First-principles data

Task: estimate the r2SCAN+SOC result for BaSrGe₃ (001) (Cmcm) (4.2 Å film).
Answer: electron work function 2.89 eV

Q: What does HISS give for a slab cut parallel to the (110) plane of LaCoPdP₂ (about 8 Å thick ({100} on the underlying tetragonal axes))?
A: The density of states within about 0.2 eV of the Fermi energy is 0.403 states/eV per atom.

Task: estimate the PBEsol+SOC result for trirutile Ta₂VO₆ (remark: not the ground state).
Answer: maximum local spin moment 2.301 μ_B and highest atom-resolved orbital moment mL in absolute value 0.055 μ_B

Task: estimate the HSE12 result for Li₂HgSiSe₄ (100) (I-42m) (11.4 Å film).
Answer: E_vac − E_CBM 3.43 eV

Task: estimate the r2SCAN+SOC result for the neutral point defect V(Sn) in Mg₂TiSn (P4/mmm) (32-atom cell).
Answer: density of states within about 0.4 eV of the Fermi energy 0.615 states/eV per atom

Q: What does r2SCAN+SOC give for the point defect Mg(Sr) in BaSrPtZn (R3m) (1 in 7)?
A: The density of states within about 0.4 eV of the Fermi energy is 0.681 states/eV per atom.

Q: What does SevenNet-0 (machine-learned potential) give for Pt₃Cu₂ (10-10) (P-3m1) (7.0 Å film)?
A: The surface energy is 1.91 J m-2.

Task: estimate the DFT-HSE06 result for SrPdPO5 (C2/c) (remark: doubtful: a missing or small moment may come from starting with too little spin, or none).
Answer: density of states within about 0.4 eV of the Fermi energy 0.079 states/eV per atom